| formula | system | theory | remark | result |
|---|---|---|---|---|
| cluster of 4 Zn atoms on Mo(110) | lowest form found, unreacted with the surface | RPBE | the same calculation in r2SCAN+rVV10 missed its lab check | binding energy per atom against isolated adatoms (positive if bound) 0.10 eV; energy to detach one atom as an isolated adatom 0.16 eV; energy per atom relative to the bulk metal -0.50 eV; binding energy per atom against free atoms (positive if bound) 1.24 eV; energy to split into adsorbed clusters of 2 and 2 atoms 0.23 eV |
| single K atom on freestanding monolayer 1H-MoSe₂ with one Mo and its six coordinating Se atoms removed | where it lands | r2SCAN+rVV10 | this method missed its lab check | distance from the sheet's mid-plane 2.47 Å |